Computed values

[r2SCAN] La on Si's site in a stack of amorphous SiO2 between W(110) electrodes with 1.8 more O per nm², 3.0 Å from the electrode's outer plane at interface 1, at a site bonded to 4 O, 8.8×10¹³ per cm² (remark: one site in one model; the defect moves or rebonds away from this site; includes another atom's leaving its site; only its sign was checked against measurements): change in n-type Schottky barrier height, ΔSBH_n (positive with rising EWF) = -0.24 eV
[PBEsol] (2×1)-reconstructed Ge(100) surface with each dimer capped by one OH and one H and all OH on the same side of the row, band of the bend of GeH bonded to three Ge (6 modes per cell) at the reacting site after the step O-H* + HfCl4 → O-HfCl3* + HCl, 1.3 nm² cell (remark: the product may have lower forms): intensity-weighted centroid of the harmonic frequencies = 516 cm-1
[r2SCAN] Si vacancy on Ni/Si-terminated δ-Ni2Si(101), ideal cut, lowest-energy termination (remark: not checked against measurements; may include the magnetism of the slab's underside; uses lower magnetic states in which it wasn't relaxed): hTST prefactor for jumps in the [010] direction = 8.2 THz, magnitude of the imaginary phonon frequency at the diffusion saddle point, along [010] = 2.9 THz
[harmonic transition-state theory on r2SCAN+rVV10//rev-vdW-DF2] CH(a) + O(a) → OH(a) + C(a) step at the nickel (111) surface (remark: the same calculation in rev-vdW-DF2 missed its lab check on barriers): lg(kf/s⁻¹) at 200 °C, site-normalised, unit coverages = -4.6, lg(kf/s⁻¹) at 300 °C, site-normalised, unit coverages = -1.4, lg(kf/s⁻¹) at 400 °C, site-normalised, unit coverages = 0.8, log10 of the backward rate constant in site⁻¹ s⁻¹ at 300 °C and unit coverages = 2.5
[r2SCAN+rVV10] polar orthorhombic (Pca21) Hf₀.₅Zr₀.₅O₂ with Ti on 6.25% of the cation sites, (111) film at -3% biaxial strain, one quasi-random Hf15Zr15Ti2O64 cell: mean Bader net atomic charge on titanium = 2.35 e, mean Bader net atomic charge on hafnium = 2.72 e, mean Bader net atomic charge on zirconium = 2.68 e, mean Bader net atomic charge on oxygen = -1.34 e
[HSE06 on r2SCAN geometries] amorphous In-Ga-Zn oxide (In:Ga:Zn = 1:3:2), Ga atom (bonded to 5 O at 1.83 to 2.14 Å), defect-free, quenched sample 7 (remark: such values missed their lab check; a learned potential made the glass): NQCC C_Q for Ga-71 = 22.3 MHz
[binary-encounter-Bethe (BEB) theory on Hartree-Fock orbitals with an ωB97M-V threshold] gaseous P(SiH3), name: (silyl)phosphorus (remark: not checked against measurements): maximum total ionisation cross section by electron impact = 8.57 Å², incident electron energy at maximum ionization cross section = 56 eV
[LAK on r2SCAN geometries] a-InGaZnO (In:Ga:Zn = 3:1:2), In atom (bonded to 6 O at 2.06 to 2.42 Å), defect-free, quenched sample 1 (remark: such values missed their lab check, which had only other elements; a learned potential made the glass): C_Q (e²qQ/h) of ¹¹⁵In = -228 MHz
[PBEsol] 6-atom Pt cluster adsorbed on Si(111) whose top Si atoms each carry one CH₃, unreacted with the surface (remark: the same calculation in r2SCAN+rVV10 missed its lab check; may include a change of the surface itself; a larger cell may hold a lower, longer shape; rests on an intact structure that is metastable against reacting with the surface): energy of the heaped or upright form less the flat-lying form = -0.74 eV
[r2SCAN+rVV10] hydroxylated monoclinic ZrO₂ (1̄11) surface with a bridging OH density of 4.5 nm⁻², reaction Hacac → acac* + H* (by O-H scission; Hacac = acetylacetone (enol)), 1.33 nm² cell (remark: not checked against measurements): energy change of reaction from isolated reactants to adsorbed products = -1.73 eV
[r2SCAN-D4//ωB97X-D3(BJ)] gas-phase dissociative ionization e⁻ + InMe(OSiH3) → In(OSiH3)⁺ + CH3 + 2 e⁻ (remark: not checked against measurements): thermodynamic threshold energy at 0 K = 9.62 eV
[TASK] interstitial H near the interface of monoclinic HfO2(001) on amorphous SiO2, 0.6 Å into the monoclinic HfO2 from interface 2, bonded to 1 O at charge +2, bonded to 1 Hf + 1 Si at charge -1 (remark: one site in one model; a lower state of another sort isn't counted; the H stays a proton, with its electrons on the stack's own atoms; its depth differs with its charge; the same calculation in HSE06 missed its lab check): defect effective U parameter centered on charge state +1 = 5.13 eV, defect effective U parameter centered on charge state 0 = -2.07 eV
[RPBE//rev-vdW-DF2] reaction Rh(Cp)* + H* → Rh* + CpH* on Si-terminated MnP-type RhSi(011) (axes b < a < c) (remark: the path may rise further; only an estimate, as no saddle converged): activation energy Ea (reference: reactants adsorbed separately) = 2.51 eV
[binary-encounter-Bethe (BEB) theory on Hartree-Fock orbitals with an ωB97M-V threshold] gaseous TaCl4(NSi2H6), name: tetrachloro(disilylamido)tantalum (remark: not checked against measurements; Hartree-Fock's electronic state may differ from DFT's): maximum total ionisation cross section by electron impact = 24.9 Å², incident electron energy at maximum ionization cross section = 70 eV
[HSE06] A-La₂O₃, point defect Mo_La, with the pure elements as reservoirs (remark: a hybrid suits this metal reservoir poorly; not checked against measurements): defect formation energy E^f for a mid-gap Fermi level = 4.71 eV, thermodynamically stable charge state at EF = E_VBM + Eg/2 = 2 e, formation energy E_f of the defect with charge +4 for a Fermi level at the top of the valence band = -3.44 eV, formation energy E_f of the defect with charge +3 for a Fermi level at the top of the valence band = -2.91 eV, formation energy E_f of the defect with charge +2 for a Fermi level at the top of the valence band = -0.56 eV, formation energy E_f of the defect with charge +1 for a Fermi level at the top of the valence band = 2.64 eV
[RPA@PBEsol//r2SCAN+rVV10] SiCl4 adsorbed on bare In0.5Ga0.5As(110), coverage 0.69 per nm², intact (remark: not checked against measurements; the alloy is an ordered stand-in; at best metastable, as a reacted form is lower in r2SCAN+rVV10): adsorption energy, defined as E(adsorbate/surface) − E(surface) − E(free adsorbate) = -0.39 eV